Computed values

hydroxylated α-cristobalite SiO2(101) (single silanols, 4.9 OH/nm²), band of the torsion of OH bonded to Si (mixed with the bend of OH bonded to In; one mode per cell) at the reacting site before the step In-O-H* + HfCl4 → In-O-HfCl3* + HCl (earlier: InMe3 binds at O-H and loses Me as CH4, then H2O replaces the grafted group's Me with OH, releasing CH4 (twice)), cell area 1.6 nm²
functional: PBEsol
remark: not checked against measurements; less sure, as it couples to atoms that were held; rough, from few k-points
IR intensity per cell summed over both in-plane directions: 55 km/mol

bare Mo(110) surface, band of the skeletal bend at N bonded to two C and two Mo (mixed with the rock of CH3 bonded to N; the higher in wavenumber of 2 such; one mode per cell) at the reacting site after the step SiMe3(NMe2) → SiMe3* + NMe2*, cell area 1.1 nm²
functional: rev-vdW-DF2
remark: not checked against measurements; the product may have lower forms
integrated IR absorption intensity per cell, polarised along the surface normal: 0.0 km/mol

AlN(10-10), with one NH2 on each top Al and one H on each top N, band of the rock of NH2 bonded to Al (mixed with the wag of NH2 bonded to Al; the higher in wavenumber of 2 such; one mode per cell) at the reacting site after the step N-H* + HfCl4 → N-HfCl3* + HCl, 0.9 nm² cell
functional: rev-vdW-DF2
remark: not checked against measurements; the product may have lower forms
integrated IR absorption intensity per cell, polarised along the surface normal: 0.7 km/mol

amorphous Si3N4 at surface coverages of 4.3 nm⁻² for NH2 and 4.3 nm⁻² for NH, band of the Si-N stretch of NH2 bonded to Si (mixed with the motion of the slab's own bonds; the higher in wavenumber of 2 such; one mode per cell) at the reacting site after the step N-H* + HfCl4 → N-HfCl3* + HCl, cell area 1.2 nm²
functional: PBEsol
remark: not checked against measurements; one small patch, and a learned potential made the glass; the product may have lower forms; rough, from few k-points
IR intensity per cell summed over both in-plane directions: 350 km/mol

InGaZnO4 (amorphous, surface OH: 6.9 nm⁻²), band of the bend of OH bonded to two Zn (one mode per cell) at the reacting site before the step O-H* + HfCl4 → O-HfCl3* + HCl, cell area 1.2 nm²
functional: r2SCAN+rVV10
remark: not checked against measurements; one small patch, and a learned potential made the glass
integrated IR absorption intensity per cell, polarised along the surface normal: 1.9 km/mol

hydroxylated (0001) surface of α-Al2O3 at a bridging OH coverage of 15.3 nm⁻², band of the Si-O stretch of O bonded to two Al and Si (one mode per cell) at the reacting site after the step O-H* + Si(nPr)Cl3 → O-Si(nPr)Cl2* + HCl, cell area 1.4 nm²
functional: rev-vdW-DF2
remark: not checked against measurements; the product may have lower forms
integrated IR absorption intensity per cell, polarised along the surface normal: 140 km/mol

hydroxylated monoclinic HfO2(001), with 7.6 bridging OH per nm², band of the antisymmetric Hf-O stretch of OH bonded to two Hf (one mode per cell) at the reacting site after the step O-H* + O-MoO2Cl* → (O)2MoO2* + HCl (earlier: MoO2Cl2 binds at O-H and loses Cl as HCl), 1.1 nm² cell
functional: PBEsol
remark: not checked against measurements; the product may have lower forms; less sure, as it couples to atoms that were held; rough, from few k-points
IR intensity per cell summed over both in-plane directions: 190 km/mol

GaAs(110) with 1 ML OH atop surface Ga and 1 ML H atop surface As (one per site), band of the O-H stretch of OH bonded to Ga (2 modes per cell) at the reacting site after the step O-H* + MoO2Cl2 → O-MoO2Cl* + HCl, cell area 1.4 nm²
functional: r2SCAN+rVV10
remark: not checked against measurements; the product may have lower forms
integrated IR absorption intensity per cell, polarised along the surface normal: 39 km/mol

(110)-oriented silicon with hydrogen surface termination outside the reaction site, band of the umbrella of SiH3 bonded to Si (mixed with the umbrella of SiH3 bonded to Ge; one mode per cell) at the reacting site after the step Si2H6(g) → SiH3* + SiH3* (at two bonded surface atoms (bare Si and bare Ge)), cell area 1.3 nm²
functional: PBEsol
remark: not checked against measurements; the product may have lower forms
integrated IR absorption intensity per cell, polarised along the surface normal: 130 km/mol

otherwise H-terminated Si0.25Ge0.75(001)-(2×1), band of the wag of BH2 bonded to two Si (one mode per cell) at the reacting site after the step B2H6(g) → BH3* + BH3(g) (at the two atoms of one dimer (bare Si and bare Si)), cell area 2.5 nm²
functional: r2SCAN+rVV10
remark: not checked against measurements; the product may have lower forms
integrated IR absorption intensity per cell, polarised along the surface normal: 2.6 km/mol

bare Ru(0001), band of the symmetric Ru-C stretch of CH2 bonded to C and two Ru (one mode per cell) at the reacting site after the step Et* → CH2=CH2* + H* (earlier: Et is adsorbed alone), 1.0 nm² cell
functional: r2SCAN+rVV10
remark: not checked against measurements; the product may have lower forms
integrated IR absorption intensity per cell, polarised along the surface normal: 0.3 km/mol

Ir(111), with a quarter layer of O in fcc hollows (2×2), band of the C-H stretch of CH bonded to two C and Ir (the lower in wavenumber of 2 such; one mode per cell) at the reacting site after the step RuCp2 → Ru(C5H5)* + C5H5*, 1.0 nm² cell
functional: r2SCAN+rVV10
remark: not checked against measurements; the product may have lower forms
integrated IR absorption intensity per cell, polarised along the surface normal: 0.4 km/mol

(110)-oriented germanium with hydrogen surface termination outside the reaction site, band of the Ge-H stretch of GeH bonded to three Ge (one mode per cell) beside the reacting site before the step SiH3CH3(g) → SiH2CH3* + H* (at two bonded surface atoms (bare Ge and bare Ge)), cell area 1.4 nm²
functional: PBEsol
remark: not checked against measurements
integrated IR absorption intensity per cell, polarised along the surface normal: 14 km/mol

anatase TiO2(001) bearing 4.7 terminal OH per nm², band of the bend of OH bonded to Ti (mixed with the torsion of OH bonded to Ti; the 3rd highest in wavenumber of 4 such; 2 modes per cell), cell area 1.3 nm²
functional: PBEsol
remark: not checked against measurements; the real surface's full reconstruction is left out
integrated IR absorption intensity per cell, polarised along the surface normal: 9.6 km/mol